Task: estimate the r²SCAN result for La2InGaO6 [#14].
Answer: mean La on-site force constant 184 N/m, mean In on-site force constant 297 N/m, mean Ga on-site force constant 244 N/m and mean O on-site force constant 158 N/m

Q: What does r²SCAN give for L12 CrPt3 [#221]?
A: The mean Cr on-site force constant is 125 N/m and the mean Pt on-site force constant is 187 N/m.

Task: estimate the r²SCAN result for ScNbNi2Sn2 [#160].
Answer: mean Sc on-site force constant 139 N/m, mean Nb on-site force constant 194 N/m, mean Ni on-site force constant 157 N/m and mean Sn on-site force constant 174 N/m

Q: What does r²SCAN give for Eu2HoTaO6 [P21/c]?
A: The mean Eu on-site force constant is 112 N/m, the mean Ho on-site force constant is 253 N/m, the mean Ta on-site force constant is 437 N/m and the mean O on-site force constant is 170 N/m.